DFT results

According to r2SCAN with HSE06 band edges, barium at the aluminum position (Ba_Al) in ordered Ga0.875Al0.125As (F-43m, No. 216) (chemically ordered alloy) (remark: this method missed its lab check) has a most positive stable charge state of 1 e and a minimum stable charge state of -1 e.

According to DD-PBE0 on HSE06 geometries, zirconium at the aluminum position (Zr_Al) in wurtzite aluminum nitride (P63mc, No. 186) (charge -1, spin 1, about C3v symmetry, nucleus: Al with 4 N at 1.89 to 1.92 Å, 4.58 Å from the atom with the most spin) has a ²⁷Al CQ of 2.78 MHz and a spin density integrated over the atom's Voronoi cell of 0.011 electrons.

According to GGA-PBEsol, BaTiO3 in the perovskite structure with 1 Sr and 1 Zr substituting for Ba and Ti, respectively, per 8 f.u. (one quasi-random atomic arrangement, lattice vectors frozen at their stress-free values, symmetry R3m, pseudo-cubic axes a, b, c from shortest to longest, one domain at 0 K) (remark: the same calculation in r2SCAN+rVV10 missed its lab check; the cell is polar, so this may be a frozen ferroelectric's response) has a ⟨εs⟩ of 48.0, an a-axis static dielectric constant of 48.0, a static permittivity εb of 48.0 and a c-axis static κ of 48.0.

At the HSE06 ΔSCF on r2SCAN geometries level, the beryllium–germanium complex (Be_Ga–Ge_Ga) in wurtzite gallium nitride (P63mc, No. 186) (charge 0, atom: Be with 4 N at 1.79 to 1.93 Å, part of the defect) (remark: such values missed their lab check, which had only other elements) shows a Be 1s core-level binding energy shift relative to substitutional Be on the Ga site in charge state -1 of 0.54 eV.

According to RPBE//r2SCAN+rVV10, the reaction O-H* + Mg(EtCp)2 → O-Mg(EtCp)* + EtCpH (first ligand exchange) on low-cristobalite SiO2(101) carrying 4.9 single (Q³) SiOH groups per 100 Å² (1.63 nm² supercell) (remark: r2SCAN+rVV10 missed its lab check on barriers; the path ends above the lowest product, and the step's own rise may be far lower) has an overall kinetic barrier (largest E_later − E_earlier over all pairs of states, counting desorption) of 0.85 eV.

According to r2SCAN+rVV10, an F atom (bonded to Ti, and to Ir of the surface; F-Ti 1.93 Å, F-surface Ir 2.14 Å) of intact adsorbed TiF4 on Ir(111), with a quarter layer of O in fcc hollows (2×2) (coverage 0.98 per nm²) (remark: partly dissociated, with a bond stretched by over 18%; a bond of the surface opens) has a perpendicular height above the outermost heavy atom of the adsorbate-free substrate of 0.9 Å.

According to DD-r2SCAN, an indium-vacancy complex (In_Ge–V_Ge) in diamond-cubic germanium (Fd-3m, No. 227) (total magnetization (μB): 0 for q = -1, 1 for q = -2) (remark: it has rearranged away from the named sites; the spin is unsure; depends on the cell's size; such values missed their lab check) has a photon energy of vertical emission on electron capture at charge -1, if radiative of 0.31 eV, a vertical photoionization energy for electron emission from charge state -2 of 0.34 eV, a vertical emission energy for radiative hole capture at charge state -2 of 0.36 eV and an optical ionization energy (vertical) for hole detrapping from charge -1 of 0.39 eV.

According to LAK on r2SCAN geometries, an O atom (bonded to 2 Ga and 1 Zn; 3.58 Å from the defect) at an O vacancy holding two H (charge 0; as two H on metals; the missing O was bonded to 3 Ga and 1 Zn; nearest metals Ga at 1.7 Å, Ga at 2.0 Å, Ga at 2.4 Å, Zn at 2.7 Å and Ga at 3.5 Å) in amorphous 1:4:1 indium-gallium-zinc oxide (remark: such values missed their lab check; a learned potential made the glass) has a C_Q(¹⁷O) of -4.20 MHz.